r2SCAN+rVV10 run on Pb7SnTe8 (space group No. 225) finished: bulk modulus = 45 GPa
DD-RSH-CAM with spin-orbit coupling run on lithium orthoantimonate (space group No. 217) finished: calculated band gap = 6.47 eV
r2SCAN+U, with HSE06's ε∞ run on ZnMnTi2O6 (space group No. 146) finished: highest vibration at Γ, with the longitudinal shift = 772 cm⁻¹, largest principal refractive index = 2.29
r2SCAN meta-GGA run on CuAu-ordered InAlAs2 (space group P-4m2) finished: density = 4.75 g/cm³, energy above competing phases = 14 meV/atom, cohesive energy = 3.43 eV/atom
a photodiode's simulation (drift-diffusion from r2SCAN+rVV10 and HSE06, with an input set by hand) run on hexaindium heptasulfide (space group No. 11), wavelength: 850, thickness: 600, diameter: 5, bias: 1.2, gap: HSE06, bands: hse06, electron mobility: 2300, hole mobility: 1200 (remark: with an input set by hand) finished: photodiode bandwidth = 65.97 GHz, quantum efficiency at 850 nm = 65 %, bandwidth-efficiency product = 43.03 GHz, saturation current density = 49077.1 A/cm²
derived from displacements and Berry phases for the dielectric response (r2SCAN+U) run on NaMnVO4 (space group No. 62) finished: lowest polar vibration = 61 cm⁻¹
r2SCAN+U+rVV10 run on Co(NO3)2·2H2O (space group No. 14) finished: volume = 9.3 Å³/atom
PBEsol, quasi-harmonic to first order run on chalcopyrite copper aluminum sulfide finished: mean linear thermal expansion at 300 K by PBEsol = 7.0 10⁻⁶/K, mean linear thermal expansion from 300 to 1000 K by PBEsol = 8.0 10⁻⁶/K, mean Grüneisen parameter at 300 K by PBEsol = 0.938, thermal pressure coefficient at 300 K by PBEsol = 1.86 MPa/K
Boltzmann equation in r2SCAN+U, with Zr's mass set to 31 run on ZrVO4 (space group P2/c), temperature: 600, mass of: Zr, mass: 31.0 (remark: without scattering by spins) finished: mean lattice thermal conductivity at 600 K by the Boltzmann equation in r2SCAN+U, with one element's mass changed = 5.36 W/(m K), lattice thermal conductivity in its best direction at 600 K by the Boltzmann equation in r2SCAN+U, with one element's mass changed = 6.41 W/(m K), lattice thermal conductivity in its worst direction at 600 K by the Boltzmann equation in r2SCAN+U, with one element's mass changed = 4.08 W/(m K), ratio of the best direction's lattice thermal conductivity to the worst's at 600 K by the Boltzmann equation in r2SCAN+U, with one element's mass changed = 1.57, mean lattice thermal conductivity with one isotope of each element at 600 K by the Boltzmann equation in r2SCAN+U, with one element's mass changed = 5.36 W/(m K), lattice thermal conductivity along a at 600 K by the Boltzmann equation in r2SCAN+U, with one element's mass changed = 5.70 W/(m K)
r2SCAN meta-GGA run on sodium orthotellurate (space group No. 148) finished: shear modulus = 34 GPa, Young's modulus = 82 GPa
r2SCAN+rVV10 run on SrC4H4O6·H2O (space group No. 4) finished: density = 2.39 g/cm³, energy above competing phases = 120 meV/atom, cohesive energy = 4.93 eV/atom
r2SCAN+rVV10 run on Al2GeTe (space group No. 122) finished: mean linear thermal expansion at 300 K in the full quasi-harmonic approximation by r2SCAN = 6.1 10⁻⁶/K, share of the positive part of the expansion at 300 K that modes with a negative Grüneisen parameter cancel, by r2SCAN = 17 %
r2SCAN meta-GGA run on Li2CaBr4 (space group No. 12) finished: formation energy = -1.97 eV/atom
r2SCAN, from the optical spectrum run on FePd8 (space group No. 139) finished: plasma energy of the free electrons = 5.87 eV
HSE06 hybrid DFT run on ZnBeO2 (space group No. 33) finished: calculated band gap = 4.77 eV
r2SCAN meta-GGA run on Mg2Ge2Sb3P (space group No. 5) finished: lattice thermal conductivity in its best direction at 300 K by the Boltzmann equation in r2SCAN = 8.36 W/(m K)
r2SCAN meta-GGA run on ZnBeGe2N4 (space group No. 82) finished: lattice thermal conductivity in its best direction at 300 K by the Boltzmann equation in r2SCAN = 57.70 W/(m K)
r2SCAN meta-GGA run on Fe7Ni3 (space group No. 12) finished: width of the hyperbolic range of photon energy = 0.00 eV, chroma C* = 3, lightness L* = 80, redness a* = 0.00, yellowness b* = 3, least plasma energy over polarisations = 6.13 eV
r2SCAN+U with the gap of HSE06, with independent particles run on Ag2V2O7 (space group C2/c), gap: HSE06, wavelength: 327, period: 90, width: 27, height: 134 finished: film's refractive index n at 327 nm = 2.26, film's extinction coefficient k at 327 nm = 0.33
AMSET without the carriers' screening of phonons (r2SCAN's bands fitted to HSE06's, with spin-orbit coupling) run on Sr-åkermanite (strontium magnesium disilicate) (space group No. 113) finished: share of polar phonons in the pure crystal's scattering of holes at 600 K = 94 %, ratio of the best axis's peak power factor with holes at 600 K by AMSET to the worst axis's at that doping = 12.9, peak power factor with holes at 600 K by AMSET along the best axis = 3.5 μW/(cm K²), conductivity with 10¹⁹ holes per cm³ at 600 K by AMSET = 0.00 S/cm, mobility with 10¹⁹ holes per cm³ at 600 K by AMSET = 0.0 cm²/(V s)
GGA-PBEsol run on L21 MgNi2Sb finished: shear modulus = 46 GPa, Young's modulus = 123 GPa
HSEsol run on Li2Tl2GeTe4 (space group Fmm2) finished: volume = 28.3 Å³/atom
r2SCAN meta-GGA run on YNb3O9 (space group No. 11) finished: volume = 12.3 Å³/atom
HSE06 hybrid DFT run on Cu2CdSnTe2Se2 (space group No. 5) finished: calculated least direct gap = 0.70 eV
r2SCAN meta-GGA run on Sr4Pd5ZnP6 (space group No. 12) finished: bulk modulus = 89 GPa
r2SCAN's bands fitted to HSE06's (with spin-orbit coupling) run on MgHgSeS (space group No. 156), temperature: 900, bands: hse06, carriers: electrons, doping: 19 finished: band gap of the bands used, in HSE06 with spin-orbit coupling = 1.48 eV
HSE06+D3 run on sodium antimony disulfide (space group No. 12) finished: formation energy = -0.78 eV/atom
r2SCAN meta-GGA run on Mg2Pt4Al3 (space group No. 64), treated as non-magnetic finished: density = 10.28 g/cm³, cohesive energy = 5.06 eV/atom, states at Fermi level = 0.317 per eV per atom
r2SCAN+U run on FePO4·H2O (space group No. 15) finished: bulk modulus = 74 GPa
r2SCAN meta-GGA run on MgAg3Sn (space group No. 11), (1 0 -1) slab finished: work function = 4.18 eV
r2SCAN meta-GGA run on LiSrBi (space group Pnma) finished: density = 5.79 g/cm³, energy above competing phases = -77 meV/atom, cohesive energy = 2.89 eV/atom
r2SCAN meta-GGA run on Ni6H (space group P-3m1) finished: magnetic moment = 0.55 μB/atom